First-principles data

InTiSBr₅ [P2/m, monoclinic], orbitals: Br In S Ti; r2SCAN+rVV10; S p-orbital character of the VBM in the freestanding monolayer 40 %; proportion of titanium s states at the top of the valence band of a free-standing single layer 0.0 %; Ti d character at the valence band maximum of the free-standing monolayer 8 %; relative Br-s weight at the conduction band edge of the isolated layer 0.0 %; proportion of bromine p states at the bottom of the conduction band of a free-standing single layer 8 %; relative In-s weight at the conduction band edge of the isolated layer 5 %